Computed values

Crystal & System & Functional & Remark & Isotropic 115In hyperfine parameter at the most spin-polarized atom in charge state +2 [MHz] \\
\hline
C_O + H near the interface of amorphous SiO2 on amorphous InGaZnO4 & 2.2 Å into the amorphous InGaZnO4 from interface 2 & hybrid DFT (HSE06) & one site in one model; this method missed its lab check & 3935.6 \\